DFT-r2SCAN predicts that TiNiAs (P-62m) has a ΔHf of -0.80 eV/atom.
DFT-PBE gives Ti2TaB6 (R-3m) a ΔHf of -0.97 eV/atom.
DFT-r2SCAN gives RbNa3SnO3 (R-3) a ΔHf of -1.51 eV/atom.
DFT-r2SCAN gives CeW2B6 (Immm) a ΔHf of -0.53 eV/atom.
PBE+U gives α-ferric oxide (R-3c) a ΔHf of -1.65 eV/atom. As measured, Fe2O3 (R-3c) has a formation enthalpy of -821.3 kJ/mol (α, 298 K).
DFT-r2SCAN gives TaMn6Ir6 (Cmmm) a ΔHf of -0.48 eV/atom.
DFT-r2SCAN gives LaRh3In2 (P6/mmm) a ΔHf of -0.57 eV/atom.
DFT-r2SCAN gives Ni3In4Ga3 (Im-3m) a ΔHf of -0.17 eV/atom.
DFT-r2SCAN gives Gd4C2H2Se (P63/mmc) a ΔHf of -0.88 eV/atom.
r2SCAN+rVV10 gives Sr2ThS3 (P63/mmc) a ΔHf of -2.28 eV/atom.
PBE+U predicts that copper chromite (CuCr2O4) (P21/c) has a ΔHf of -1.87 eV/atom. When CuCr2O4 (tetragonal, I41/amd) is measured, the formation enthalpy is -1293.3 kJ/mol (298 K).
DFT-r2SCAN gives PrPt3In5 (Amm2) a ΔHf of -0.66 eV/atom.
vdW-DF-cx predicts that LiPb2NbO5 (Pmm2) has a ΔHf of -1.92 eV/atom.
DFT-r2SCAN gives CsAuCl2 (I4/mcm) a ΔHf of -1.34 eV/atom.
DFT-r2SCAN predicts that CsMgAlF6 (Imma) has a ΔHf of -3.78 eV/atom.
DFT-HSE06 gives NaAuSe2 (C2/m) a ΔHf of -0.55 eV/atom.
DFT-PBE predicts that BaMg2As2 (I4/mmm) has a ΔHf of -0.93 eV/atom.
r2SCAN+U+rVV10 gives VI2 (Pbcn) a ΔHf of -0.69 eV/atom. In experiments on VI2 (CdI2 type, P-3m1), the formation enthalpy is -264 kJ/mol.
r2SCAN+D4 predicts that SbBO3 (Cc) has a ΔHf of -1.97 eV/atom.
DFT-r2SCAN predicts that Ruddlesden–Popper Li2La2Ti3O10 has a ΔHf of -3.35 eV/atom.
DFT-PBE gives Mg2Pb (Fm-3m) a ΔHf of -0.06 eV/atom. Experimentally, it has a formation enthalpy of -52 kJ/mol, or -0.18 eV/atom (calcium fluoride structure).
r2SCAN+U gives Mn3CrO8 (P2/m) a ΔHf of -1.83 eV/atom.
DFT-r2SCAN gives double perovskite NaLa2IrO6 a ΔHf of -2.53 eV/atom.
DFT-HSE06 gives SrPa2O6 (P-3m1) a ΔHf of -3.72 eV/atom.
r2SCAN+rVV10 gives CsMnF4 (P4/mbm) a ΔHf of -3.05 eV/atom.
r2SCAN+U+rVV10 predicts that MnAlBr5 (C2/c) has a ΔHf of -1.21 eV/atom.
DFT-r2SCAN gives Ca3BeTiN4 (P-1) a ΔHf of -1.31 eV/atom.
r2SCAN+rVV10 predicts that CaRu2SiAs (P4/mmm) has a ΔHf of -0.76 eV/atom.
DFT-PBE gives Rb2PtBr2Cl4 (I4/mmm) a ΔHf of -1.20 eV/atom.
r2SCAN+D4 predicts that POCl2F (P21/c) has a ΔHf of -1.72 eV/atom.
DFT-r2SCAN gives Os2VGa (Fm-3m) a ΔHf of -0.32 eV/atom.
r2SCAN+U gives KRuWO6 (Ima2) a ΔHf of -1.84 eV/atom.